Compound	Symmetry	System	Functional	Remark	Result
delta′-NbN	P63/mmc	Re substituting for Nb, 1 in 18	TASK	-	density of states N(E) averaged over approximately E$_{F}$ ± 0.4 eV 0.137 states/eV per atom
(100) RhAg$_{2}$Zn$_{5}$ surface	I4/mmm	9.8 Å slab	DFT-PBEsol	-	workfunction 4.49 eV
Sc3RuAg2	P4/mmm	neutral Ru vacancy, 24-atom cell, from the pure elements	hybrid DFT (HSE06)	doubtful: it includes the strain energy of another functional's geometry	formation energy E$_{f}$ 2.59 eV
Ta$_{3}$NbCo$_{8}$Ga$_{4}$	Pm$\bar{3}$m	-	WC	doubtful: it includes the strain energy of another functional's geometry	ΔH$_{f}$ -0.37 eV atom⁻¹
SrMg$_{6}$La$_{5}$	C2/m	neutral vacant Mg site (Va$_{\mathrm{Mg}}$) (next to 6 La, 6 Mg and 2 Sr), 24-atom supercell, referenced to the pure elements	DFT-PBEsol	-	formation energy E$_{f}$ 1.18 eV
(001) CaLaAgSe$_{3}$ surface	P2$_{1}$/m	17.9 Å slab	DFT (LDA)	-	calculated bandgap energy 0.81 eV
Ru2PtGa3	P4/mmm	-	PET-OMAD-S (machine-learned potential)	-	ΔH$_{f}$ -0.45 eV atom⁻¹
Mg$_{14}$CoGe$_{13}$O$_{42}$	R3	-	hybrid DFT (HSE06)	-	calculated energy gap between occupied and unoccupied states 3.023 eV; max. atomic spin moment m$_{s}$ 1.206 μB